Formula	Case	Method	Remark	High-pressure-limit log₁₀(reaction efficiency per collision) at 100 °C	High-pressure-limit log₁₀(reaction efficiency per collision) at 200 °C	High-pressure-limit log₁₀(reaction efficiency per collision) at 300 °C	High-pressure-limit log₁₀(reaction efficiency per collision) at 400 °C
protolytic elimination of HCl from Ta(CH3)3Cl2 + HI to form Ta(CH3)3ClI in the gas phase	-	transition-state theory with Eckart tunneling on ωB97M-V//ωB97X-D3(BJ)	this method missed its lab check on rates	-13.9	-11.8	-10.4	-9.4
oxidative addition PtCl2(CO)(g) + HBr(g) → PtHBrCl2(CO)(g)	-	transition-state theory with Eckart tunneling on ωB97M-V//ωB97X-D3(BJ)	this method missed its lab check on rates; overstated, as the saddle lies below the reactants; may be far slower at low pressure	-3.4	-3.5	-3.5	-3.5
insertion channel of the gas-phase SiF2 + GeH4 reaction leading to GeH3SiHF2	-	transition-state theory with Eckart tunneling on ωB97M-V//ωB97X-D3(BJ)	this method missed its lab check on rates; may be far slower at low pressure	-23.3	-19.1	-16.3	-14.4
protolytic elimination of HF from ReF6 + HCOOH to form Re(HCOO)F5 in the gas phase	-	transition-state theory with Eckart tunneling on ωB97M-V//ωB97X-D3(BJ)	this method missed its lab check on rates; strong spin-orbit coupling is left out	-11.6	-10.4	-9.5	-8.9
the gas-phase protolysis WH2Cp2 + CH3C(O)OH → WH(CH3C(O)O)Cp2 + H2	-	transition-state theory with Eckart tunneling on ωB97M-V//ωB97X-D3(BJ)	this method missed its lab check on rates	-27.1	-22.5	-19.4	-17.2
the gas-phase ligand exchange Pt(CH3)2(cod) + SiH(CH3)3 → PtH(CH3)(cod) + Si(CH3)4	cod: 1,5-cyclooctadiene	transition-state theory with Eckart tunneling on ωB97M-V//ωB97X-D3(BJ)	not checked against measurements; part of the path wasn't followed, so the barrier may be higher	-17.5	-15.2	-13.8	-12.7
the gas-phase ligand exchange PtCl2(CO)2 + GeH4 → PtHCl(CO)2 + GeH3Cl	-	transition-state theory with Eckart tunneling on ωB97M-V//ωB97X-D3(BJ)	not checked against measurements	-17.9	-15.0	-13.1	-11.7
protolytic elimination of HCl from WH2Cl3 + H2 to form WH3Cl2 in the gas phase	-	transition-state theory with Eckart tunneling on ωB97M-V//ωB97X-D3(BJ)	this method missed its lab check on rates; a structure keeps a stray imaginary mode; strong spin-orbit coupling is left out	-17.8	-14.9	-13.0	-11.6
gas-phase reaction between V(N(CH3)2)4 and Si2H6 that forms VH(N(CH3)2)3 and CH3N(CH3)SiH2SiH3	-	transition-state theory with Eckart tunneling on ωB97M-V//ωB97X-D3(BJ)	not checked against measurements	-13.2	-11.7	-10.7	-10.0
the gas-phase protolysis Hf(OH)2I2 + H2O → Hf(OH)3I + HI	-	transition-state theory with Eckart tunneling on ωB97M-V//ωB97X-D3(BJ)	this method missed its lab check on rates	-7.2	-6.5	-6.1	-5.7